According to r2SCAN+rVV10, the reaction O-H* + SiH(NMe2)3 → O-SiH(NMe2)2* + HNMe2 (first ligand exchange) on hydroxylated monoclinic HfO$_2$ (001) with a bridging OH density of 7.6 nm⁻² (1.06 nm² cell) (remark: charges from the smooth valence density) has an atoms-in-molecules (Bader) charge on the reacting hydrogen in the activated complex of 0.65 e, an atoms-in-molecules (Bader) charge on the reacting silicon in the activated complex of 3.00 e and an atoms-in-molecules (Bader) charge on the reacting nitrogen in the activated complex of -1.46 e.